Calculated properties

zirconium nitride (ZrN) in Fm-3m, H interstitial migration, no tunneling by PBEsol + harmonic transition-state theory on rescaled r2SCAN geometries and vibrations (remark: not checked against measurements) -> base-10 logarithm of the diffusivity D (m²/s) at 100 °C -22.1, base-10 logarithm of the diffusivity D (m²/s) at 400 °C -14.7, base-10 logarithm of the diffusivity D (m²/s) at 800 °C -11.3, Arrhenius activation energy E_a of diffusion at 400 °C 1.23 eV, log10 of the diffusion pre-exponential factor D_0 (m²/s) at 400 °C -5.6
F dopant at the O site of amorphous In-Ga-O with cation ratio In:Ga = 1:5, at an O site originally bonded to Ga at 1.85 Å, Ga at 1.86 Å, In at 2.18 Å by DFT-r2SCAN (remark: a learned potential made the glass; not checked against measurements; one site in one model) -> E_CBM - E(+/−) -0.57 eV
Si0.5Ge0.5(100)-(2×1) with one H per dimer atom, after F substitution of 3.3 H per nm², 1.23 nm² cell by r2SCAN+rVV10 (remark: one random arrangement of the alloy; this method missed its lab check on level shifts) -> change in the vacuum level from the unmodified surface, with potentials aligned deep in the slab 0.70 eV
bare AlN(10-10), surface Al atom (bonded to 3 N, and to C of the adsorbate; 0.2 Å above the adsorbate-free surface's top heavy atom) beside reacted AlMe2Cl (split into CH3AlCl (on Al and N) and CH3 (on Al)), coverage 1.08 per nm² by r2SCAN ΔSCF on r2SCAN+rVV10 geometries (remark: its lab check passed, but had no case like this; other products may be lower) -> Al 2p3/2 relative binding energy (substrate line set to zero) 0.06 eV, Al 2p3/2 CLS in the initial-state approximation, relative to the substrate peak -0.08 eV, final-state (screening) contribution to the Al 2p3/2 binding energy shift from the substrate line 0.14 eV
gaseous (dimethylamino)trimethylsilane (SiMe3(NMe2)), Si atom (bonded to N and 3 C), isolated molecule by r2SCAN+rVV10 -> bonded Si–N distance 1.73 angstrom, minimum bond distance r_min(Si–C) 1.87 angstrom, longest Si-C bond distance 1.88 angstrom
Ti on W's site in amorphous W2N, mean over sites by PBEsol on r2SCAN geometries (remark: not checked against measurements; a learned potential made the glass; sites were chosen for an easy hop of the host's atom) -> dopant–vacancy pair binding energy, adjacent W vacancy, positive if attractive 0.05 eV, vacancy-assisted diffusion activation energy measured from the W self-diffusion value (difference of migration barriers, less the binding to the vacancy) -0.89 eV
α-quartz SiO2 in P3_221, vacancy-H pair (V_{Si}–H_{i}), charge -3, C1 symmetry, local vibrational mode: the highest of 3, mainly a stretch of O-H by DFT-r2SCAN (remark: may depend on the cell's size and k-points) -> fraction of the mode's kinetic energy localized on the defect's H atom 0.91, fractional contribution to the kinetic energy of the mode from one oxygen atom located 1.05 Å from the defect hydrogen 0.08, angle of the mode eigenvector to the crystallographic c axis at the defect's hydrogen atom 87 degrees
gaseous GaMe2F by PBE0-D3(BJ) -> permanent dipole moment 2.90 D, highest occupied molecular orbital eigenvalue, ε_HOMO -8.04 eV, computed HOMO/LUMO gap, ΔE_H-L 7.39 eV, zero-point vibrational correction 192.8 kJ/mol, S⦵(298 K) 348 J/(mol K), calculated harmonic wavenumber of the strongest IR absorption band 641 cm⁻¹
an O vacancy holding one H in amorphous In-Ga-Zn oxide (In:Ga:Zn = 1:2:1), mean over sites by DFT-HSE06 (remark: a learned potential made the glass; not checked against measurements) -> insertion energy per H into the vacancy from H2 gas, empty charge state 0, filled charge state +1, E_F = CBM (negative means favourable) -0.28 eV, insertion energy per H into the vacancy from H2 gas, empty charge state +2, filled charge state +1, E_F = CBM (negative means favourable) -0.72 eV
surface dissociation step H2(ad) → 2 H(ad) on molybdenum(321) with a pre-existing silicon coverage of 16.2 atoms per nm², 1.11 nm² cell by rev-vdW-DF2 (remark: this method missed its lab check on clean surfaces' barriers; it binds differently on the clean surface) -> ΔE_TS relative to the clean surface (gas-phase reference for both) 1.04 eV
adsorbate-free Cu(111), S atom (in O2S; bonded to 2 O) of reacted SO2Cl2 (split into O2S (on Cu) and 2 × Cl (on Cu)), coverage 1.14 per nm² by PBEsol ΔSCF on r2SCAN+rVV10 geometries (remark: not checked against measurements; other products may be lower) -> binding-energy shift ΔE_B of the S 2p3/2 level from that of S bound to 2 O and 2 Cl in gaseous SO2Cl2 after addition of the adsorbate-free surface's work function φ -6.85 eV
reaction Ir(acac)(CO)2* → Ir(CO)2* + acac* on Ir(111) precovered with 7.4 Si per nm², 1.61 nm² cell, acac: acetylacetonate by harmonic transition-state theory on rev-vdW-DF2 (remark: this method missed its lab check on clean surfaces' barriers; may be too fast, as any rise to the separated fragments isn't counted) -> log10 of the rate constant of the forward reaction in s⁻¹ at 200 °C 8.9, log10 of the rate constant of the forward reaction in s⁻¹ at 300 °C 10.0, log10 of the rate constant of the forward reaction in s⁻¹ at 400 °C 10.7, log10 of the reaction probability per gas-surface collision at 300 °C 0.0
CH4 on the silicon-terminated IrSi(011) surface, Miller index referred to axes b < a < c by r2SCAN+rVV10//rev-vdW-DF2 (remark: the same calculation in rev-vdW-DF2 missed its lab check on binding energies) -> harmonic free energy of adsorption at 10 Pa and 200 °C 0.61 eV, harmonic free energy of adsorption at 10 Pa and 300 °C 0.76 eV, harmonic free energy of adsorption at 10 Pa and 400 °C 0.91 eV
isolated neutral P–Tc atom pair, lowest electronic state found, spin-unrestricted by scalar-relativistic r2SCAN -> twice the total spin projection (2S_z) at 1.1 Å 0.00, twice the total spin projection (2S_z) at 1.2 Å 0.00, twice the total spin projection (2S_z) at 1.3 Å 2, twice the total spin projection (2S_z) at 1.4 Å 2, twice the total spin projection (2S_z) at 1.5 Å 2, twice the total spin projection (2S_z) at 1.6 Å 2
dissociation of adsorbed Al(CH3)I2 into adsorbed Al(CH3)I and I on the Al/Sc-terminated Al3Sc(111) surface by harmonic transition-state theory on r2SCAN+rVV10//rev-vdW-DF2 (remark: the same calculation in rev-vdW-DF2 missed its lab check on barriers) -> log10 of the rate constant of the forward reaction in s⁻¹ at 200 °C 12.1, log10 of the rate constant of the forward reaction in s⁻¹ at 300 °C 12.2, log10 of the rate constant of the forward reaction in s⁻¹ at 400 °C 12.3, common logarithm of the rate constant of the back reaction in s⁻¹ per site, at 300 °C and unit coverages 10.4, log10 of the reaction probability per gas-surface collision at 300 °C 0.0
Cl substituting for Si at the coincidence interface of C54 TiSi2(001) with Ti-terminated TiN(111), substituting on the most open Si site, one solute atom per 1.38 nm², matched at 7:19 surface cells, rotated by 4.2°, TiN strained by -3.1% and -3.6%, with a the shortest axis and c the longest by DFT-r2SCAN (remark: not checked against measurements; an idealized interface, with no sites tried inside the TiN; may not be fully relaxed; the host has moments that may be an artifact; the interface was relaxed in a higher electronic state) -> impurity segregation energy with respect to a substitutional lattice site in bulk TiSi2 (negative if bound) -0.87 eV
amorphous Si2N2O, reaction Si-O + HCl → Si-Cl + H-O of one molecule with one Si-O bond, at one 1.64 Å bond picked as typical, with the attacked Si bonded to 1 O and 3 N, and the leaving O to 2 Si at an angle of 126° to the bond by r2SCAN on r2SCAN+rVV10 geometries (remark: barely checked against measurements; a learned potential made the glass; probably about 0.2 eV too low, to judge by coupled cluster on molecules) -> energy of the transition state with respect to the separated reactants (free molecule and glass) 3.32 eV, ΔE‡ relative to the molecule's lowest minimum beside the bond 3.01 eV
a Si dangling bond (backed by three Si) near the interface of Hf0.5Zr0.5O2/SiO2 on Si(001), 0.6 Å into the Si from interface 1, the upper (001) face of Si against SiO2 by DFT-HSE06 (remark: one site in one model; this method failed its lab check) -> effective correlation energy U for defect charge q = 0 0.82 eV
V_O with added H near the a-Al2O3/a-In3GaZn2O8 interface, 0.6 Å into the amorphous In3GaZn2O8 from interface 2 by DFT-r2SCAN (remark: one site in one model; not checked against measurements) -> H binding energy at fixed charge state q = +1 (free-atom reference, positive = bound) 3.54 eV
aqueous Si–O hydrolysis (cluster: Si(OH)2F-OSi(OH)3, model for: SiO2, reagent: H2O, assisting species: H3PO4), 3 further explicit waters, etchant at 1 mol/L, associative path by ωB97M-V/SMD//B3LYP-D4 (remark: this method missed its lab check) -> electronic part (gas phase) of the Gibbs activation barrier at 25 °C -128.5 kJ/mol, continuum solvation contribution to the Gibbs energy of activation at 25 °C 93.5 kJ/mol, vibrational zero-point term in the activation Gibbs energy at T = 25 °C 17.5 kJ/mol, thermal contribution to the activation enthalpy (excluding zero-point energy) at 25 °C -7.4 kJ/mol, entropy correction (-TΔS) to the Gibbs activation energy at 25 °C 74.3 kJ/mol
gas-phase reaction BMe2(OH) → BMe2 + OH by CCSD(T)//PBE0-D3(BJ) (remark: not checked against measurements) -> reaction enthalpy for bond cleavage at 298 K 622.6 kJ/mol
dissociative electron ionisation of an isolated NbOF3 molecule giving neutral NbF3, O⁺ and 2 outgoing electrons by ωB97M-V//ωB97X-D3(BJ) (remark: not checked against measurements; a ground state's spin is unsure) -> minimum energy thermochemically required for the reaction at 0 K 21.38 eV
a-InGaZnO4, In atom (bonded to 6 O; 3.17 Å from the defect) at interstitial H (charge -1; as H on metal; nearest metals Zn at 1.8 Å, In at 1.8 Å, In at 2.6 Å, In at 3.2 Å and Ga at 3.3 Å) by LAK on r2SCAN geometries (remark: such values missed their lab check, which had only other elements; a learned potential made the glass; usually not the lowest form at this charge; includes a lasting rearrangement of the glass) -> nuclear quadrupole interaction constant C_Q(¹¹⁵In) 150 MHz
4H-SiC, interstitial Fe atom, 4H polytype, charge +2, no free-carrier scattering, 1e20 defects/cm³, 300 K, relaxation-time approximation by r2SCAN + T-matrix and Boltzmann transport (remark: this method missed its lab check on dopants that give free carriers; the defect's scattering is probably a little low) -> 50% accumulation frequency of the lattice thermal conductivity 3.1 THz, MFP below which phonons contribute 50% of the lattice thermal conductivity 1100 nm